cubic Cu4 In1 Mg1 (space group No. 216) / r²SCAN / ρ(300 K): 8.9 μΩ·cm
tetragonal Ni1 Rh2 Zn3 (space group No. 123) / r²SCAN / ρ(300 K): 5.8 μΩ·cm
tetragonal As1 In1 Pd5 (space group No. 123) / PBEsol / ρ(300 K): 11.4 μΩ·cm
trigonal Au1 Ge1 Te1 (space group No. 156) / r²SCAN / ρ(300 K): 20.1 μΩ·cm
orthorhombic Hf3 In1 N1 (space group No. 63) / r²SCAN / ρ(300 K): 30.4 μΩ·cm